α-quartz SiO₂, substitutional C on the O site neighboring substitutional Mg on the Si site, in its lowest form at each charge / r²SCAN (remark: depends on the cell's size; the supercell may bias an open shell's anisotropy; not checked against measurements) / min eig(Pij), elastic dipole tensor, q = +1, EF − E_VBM = 0 (positive for expansion) -20.7 eV / intermediate principal double-force moment of the defect (elastic dipole, positive = expansive), charge +1, Fermi level at the top of the valence band -11.1 eV / elastic dipole tensor, max. principal value (q = +1, EF at VBM, > 0 for expansion) 13.1 eV
beta-Si₃N₄ in P6₃/m, No. 176, substitutional Ag on the Si site, charge 0, spin 3/2, about Cs symmetry, nucleus: N with 2 Si at 1.71 Å and 1 Ag at 2.05 Å, 3.07 Å from the atom with the most spin / HSE06 / nitrogen-14 hyperfine interaction tensor eigenvalue closest to zero 7.29 MHz / nitrogen-14 hyperfine interaction tensor eigenvalue with the middle absolute value 11.6 MHz / principal ¹⁴N hyperfine coupling constant of largest magnitude 28.2 MHz / core polarisation term of the ¹⁴N isotropic HFCC -8.19 MHz
Al(N(CH3)2)2 adsorbed on Al-terminated NiAl(100) / optB88-vdW//rev-vdW-DF2 (remark: the same calculation in rev-vdW-DF2 missed its lab check) / formation energy taking Al(s), CH₄(g), NH₃(g) and H₂(g) as the reference states 0.56 eV
Al on In's site near the interface of amorphous Al2O3 on amorphous In3GaZn2O8, 0.1 Å into the amorphous Al2O3 from interface 1, at a site bonded to 5 O / HSE06 (remark: one site in one model; a metastable level; the glass itself may hold the carrier; this method missed its lab check; includes rebonding) / charge transition level above the a-In₃GaZn₂O₈ VBM for +1 → 0, at the fixed geometry of the initial charge state 2.39 eV / E_relax after vertical transition (+1 → 0) 1.62 eV / mass-weighted distortion ΔQ (+1/0) 13.3 amu^½ Å
InP in F-43m, No. 216, Be interstitial at the P-core 90° Shockley partial dislocation, Burgers vector 1/6⟨112⟩, line along ⟨110⟩, glide plane (111), core structure: glide set, with the double-period reconstruction, one defect per 16.7 Å of line / r²SCAN (remark: this method missed its lab check in Si) / segregation energy to the dislocation with EF at VBM + 0.49 eV, sign chosen so that positive means attraction 1.23 eV / segregation energy to the dislocation with EF at VBM + 1.03 eV, sign chosen so that positive means attraction 3.36 eV
Pca2₁ ZrO₂ with 3.12% V on cation sites and 1.56% N on anion sites, stress-free, one quasi-random Zr31VO63N cell, single domain, axis 1 the long one and 3 along the polarization as counted from fluorite / r²SCAN (remark: not checked against measurements; functionals disagree widely) / 33 component of the piezoelectric strain tensor d -1.7 pm/V / d33,f of a substrate-clamped film along the c axis -4.11 pm/V
zinc-blende GaAs in F-43m, As on Ga's site next to Be on Ga's site, charge +1, Cs symmetry, local vibrational mode: the highest of 3 / HSE06 at r²SCAN's lattice / harmonic wavenumber for a supercell of 64 lattice sites with single-k-point sampling 520 cm-1
monoclinic HfO₂, substitutional In on the Hf site neighboring substitutional Nb on the Hf site, charge +1, spin 1/2, about C1 symmetry, nucleus: Nb with 7 O at 1.88 to 2.26 Å, part of the defect, 3.75 Å from the atom with the most spin / HSE06 (remark: transition-metal guests' couplings missed their lab check) / smallest-magnitude ⁹³Nb A-tensor eigenvalue -0.14 MHz / ⁹³Nb HFC principal value (middle in magnitude) -0.70 MHz / largest-magnitude principal value of the ⁹³Nb hyperfine tensor -0.80 MHz / core-polarisation (CP) term in the isotropic HFCC of niobium-93 0.06 MHz